Q: What does r²SCAN give for tetragonal Ga2AgSc6 in P4_2/mnm?
A: The orbital-resolved DOS at EF for Sc 3d (eV⁻¹ per Sc atom) is 0.99, the orbital-resolved DOS at EF for Ag 4d (eV⁻¹ per Ag atom) is 0.066, the orbital-resolved DOS at EF for Ga 4s (eV⁻¹ per Ga atom) is 0.015 and the orbital-resolved DOS at EF for Ga 4p (eV⁻¹ per Ga atom) is 0.22.

Task: estimate the r²SCAN+U result for rhombohedral TiSc2CoO6 in R3.
Answer: E above hull 22 meV/atom and mass per unit volume 4.41 g/cc

Task: estimate the r²SCAN result for BaCe(PO4)2 in C2/c.
Answer: density of states effective mass for electrons 38 m₀, conduction-band effective DOS at 300 K 5.8e+21 cm^-3, energy separation between the two lowest conduction bands 0.00 eV, hole mass 3.5 m₀, hole DOS effective mass 4.8 m₀ and valence band effective density of states Nv at 300 K 2.6e+20 cm^-3

Q: What does r²SCAN+U give for InSnMoO6 in P42nm?
A: The net spin moment is 0.00 μB/atom.

Task: estimate the r²SCAN result for CaZn11 in I41/amd.
Answer: bare conduction-electron plasma energy Ep 4.34 eV, smallest principal value of unscreened ħω_p 3.99 eV, position of the lowest plasmon resonance 11.75 eV, Q_LSP (−ε′/ε″) at 633 nm 0.32, total solar absorptance of an opaque surface 29 % and luminous transmittance of a 10 nm thick film 9 %

Q: What does r²SCAN give for Hf2Zn3In in Fmmm?
A: The ΔHf is -0.25 eV/atom.

Q: What does r²SCAN give for Cu13Si2 in P-1?
A: The elastic constant C44 is 42.2 GPa, the elastic constant C55 is 64.2 GPa, the elastic constant C66 is 48.1 GPa, the elastic constant C14 is 0.1 GPa, the elastic constant C15 is 5.7 GPa and the elastic constant C16 is -29.7 GPa.

Q: What does r²SCAN give for SrRh2GaSn in P4/nmm?
A: The ρλ along the worst axis is 27.5 ×10⁻¹⁶ Ω m².

Q: What does r²SCAN give for monoclinic SnB2S4 in P2_1/c?
A: The electron effective mass m* is 0.79 m₀.

Task: estimate the r²SCAN result for monoclinic Zn3PtSc6 in P2_1/m.
Answer: plasma energy 1.54 eV, root-mean-square Fermi velocity 1.63 ×10⁵ m/s, ρ0 × λ 37.3 ×10⁻¹⁶ Ω m², minimum unscreened plasma frequency 1.36 eV, largest principal plasma frequency 1.67 eV and ρλ product along the best axis 31.2 ×10⁻¹⁶ Ω m²

Task: estimate the HSE result for CuMg14CoO16 in Pmmm.
Answer: max abs(m) in Co atomic spheres 2.59 μB and max abs(m) in Cu atomic spheres 0.72 μB

Task: estimate the r²SCAN+rVV10 shifted to the HSE06 gap result for Sr3AcSb2N in Immm.
Answer: n∞ 2.82, electronic contribution to the dielectric constant 7.96, index of refraction at 589 nm 3.37, birefringence Δn at long wavelengths 0.211, birefringence (λ = 589 nm) 0.328 and direct optical absorption onset E_onset at 1 μm⁻¹ 1.68 eV

Task: estimate the r²SCAN result for orthorhombic RbV2O13I3 in Ima2.
Answer: principal EFG component Vzz at the Rb site 3.68 ×10²¹ V/m², EFG asymmetry parameter η at the Rb site 0.01, abs(CQ) for Rb 11.9 MHz, highest pure quadrupole resonance frequency of rubidium 5.94 MHz, principal EFG component Vzz at the V site 6.94 ×10²¹ V/m² and EFG asymmetry parameter η at the V site 0.89

Task: estimate the r²SCAN result for tetragonal Ga3Au4MgSr2 in P-4m2.
Answer: Au–Ga nearest-neighbor distance 2.57 Å, Mg–Au nearest-neighbor distance 2.69 Å and Sr–Ga nearest-neighbor distance 3.43 Å

Q: What does r²SCAN+U+rVV10 give for triclinic Ta2MnF12 in P-1?
A: The principal EFG component Vzz at the Mn site is -1.00 ×10²¹ V/m², the EFG asymmetry parameter η at the Mn site is 0.77, the abs(CQ) for Mn is 7.98 MHz, the highest pure quadrupole resonance frequency of manganese is 2.19 MHz, the principal EFG component Vzz at the Ta site is 5.70 ×10²¹ V/m² and the EFG asymmetry parameter η at the Ta site is 0.31.

Q: What does r²SCAN+rVV10 give for trigonal Ga2CdBr2Cl6 in P-3?
A: The Ga–Cl nearest-neighbor distance is 2.23 Å, the Ga–Br nearest-neighbor distance is 2.25 Å and the Cd–Cl nearest-neighbor distance is 2.64 Å.